At the r2SCAN+U shifted to the HSE06 gap level, AcMn2PaO8 in I-4 shows a computed onset energy in excess of the band gap E_g of 0.04 eV, a direct absorption onset at α = 10 μm⁻¹ of 3.08 eV, an absorption coefficient at 589 nm from direct transitions of 0.00 per μm and an ideal solar conversion efficiency of a 0.5 micron thick PV cell without phonon-assisted absorption of 7.6 %.
At the r2SCAN shifted to the HSE06 gap level, SrTaO2N in Pmn21 shows a computed onset energy in excess of the band gap E_g of 0.22 eV, a direct absorption onset at α = 10 μm⁻¹ of 3.64 eV, an absorption coefficient at 589 nm from direct transitions of 0.00 per μm and an ideal solar conversion efficiency of a 0.5 micron thick PV cell without phonon-assisted absorption of 13.7 %.
At the r2SCAN+rVV10 shifted to the HSE06 gap level, ordered Ba0.2Sr0.8Te in I4/mmm shows a computed onset energy in excess of the band gap E_g of 0.60 eV, a direct absorption onset at α = 10 μm⁻¹ of 3.23 eV, an absorption coefficient at 589 nm from direct transitions of 0.00 per μm and an ideal solar conversion efficiency of a 0.5 micron thick PV cell without phonon-assisted absorption of 6.8 %.
According to r2SCAN shifted to the HSE06 gap + spin-orbit coupling, TlPt2S3 in R-3m has a computed onset energy in excess of the band gap E_g of 0.18 eV, a direct absorption onset at α = 10 μm⁻¹ of 1.79 eV, an absorption coefficient at 589 nm from direct transitions of 37 per μm and an ideal solar conversion efficiency of a 0.5 micron thick PV cell without phonon-assisted absorption of 29.6 %.
According to r2SCAN shifted to the HSE06 gap, AgAsS2 in P21 has a computed onset energy in excess of the band gap E_g of 0.32 eV, a direct absorption onset at α = 10 μm⁻¹ of 2.57 eV, an absorption coefficient at 589 nm from direct transitions of 1.2 per μm and an ideal solar conversion efficiency of a 0.5 micron thick PV cell without phonon-assisted absorption of 17.3 %.
At the r2SCAN+U shifted to the HSE06 gap level, CoGa2TeO8 in Cmmm shows a computed onset energy in excess of the band gap E_g of 0.20 eV, a direct absorption onset at α = 10 μm⁻¹ of 2.82 eV, an absorption coefficient at 589 nm from direct transitions of 0.00 per μm and an ideal solar conversion efficiency of a 0.5 micron thick PV cell without phonon-assisted absorption of 10.4 %.
According to r2SCAN+rVV10 shifted to the HSE06 gap, C18H12Br5Fe2N6S6 in R3 has a computed onset energy in excess of the band gap E_g of 0.00 eV, a direct absorption onset at α = 10 μm⁻¹ of 3.94 eV, an absorption coefficient at 589 nm from direct transitions of 0.00 per μm and an ideal solar conversion efficiency of a 0.5 micron thick PV cell without phonon-assisted absorption of 5.6 %.
According to r2SCAN+rVV10 shifted to the HSE06 gap, Cs3Tm3PaS8 in R-3m (remark: 4f levels left out) has a computed onset energy in excess of the band gap E_g of 0.40 eV, a direct absorption onset at α = 10 μm⁻¹ of 4.64 eV, an absorption coefficient at 589 nm from direct transitions of 0.91 per μm and an ideal solar conversion efficiency of a 0.5 micron thick PV cell without phonon-assisted absorption of 13.6 %.
At the r2SCAN+U+rVV10 shifted to the HSE06 gap level, MnIn2I8 in C2/m shows a computed onset energy in excess of the band gap E_g of 0.10 eV, a direct absorption onset at α = 10 μm⁻¹ of 3.53 eV, an absorption coefficient at 589 nm from direct transitions of 0.00 per μm and an ideal solar conversion efficiency of a 0.5 micron thick PV cell without phonon-assisted absorption of 9.4 %.
At the r2SCAN+U shifted to the HSE06 gap level, V9O17 in P1 shows a computed onset energy in excess of the band gap E_g of 0.24 eV, a direct absorption onset at α = 10 μm⁻¹ of 1.12 eV, an absorption coefficient at 589 nm from direct transitions of 40 per μm and an ideal solar conversion efficiency of a 0.5 micron thick PV cell without phonon-assisted absorption of 22.1 %.
At the r2SCAN+rVV10 shifted to the HSE06 gap level, MoSe3SBr in P-1 shows a computed onset energy in excess of the band gap E_g of 0.35 eV, a direct absorption onset at α = 10 μm⁻¹ of 2.55 eV, an absorption coefficient at 589 nm from direct transitions of 0.00 per μm and an ideal solar conversion efficiency of a 0.5 micron thick PV cell without phonon-assisted absorption of 15.2 %.
At the r2SCAN+U+rVV10 shifted to the HSE06 gap level, Cs2TiI5 in I4mm shows a computed onset energy in excess of the band gap E_g of 0.60 eV, a direct absorption onset at α = 10 μm⁻¹ of 3.54 eV, an absorption coefficient at 589 nm from direct transitions of 0.00 per μm and an ideal solar conversion efficiency of a 0.5 micron thick PV cell without phonon-assisted absorption of 2.9 %.